Within ωB97M-V//ωB97X-D3(BJ), the formation of Cl⁻ and neutral LaCl$_{2}$(py) by DEA to LaCl$_{3}$(py) in the gas phase (py: pyridine) (remark: not checked against measurements) is found to have a thermochemical threshold energy at 0 K of 1.47 eV.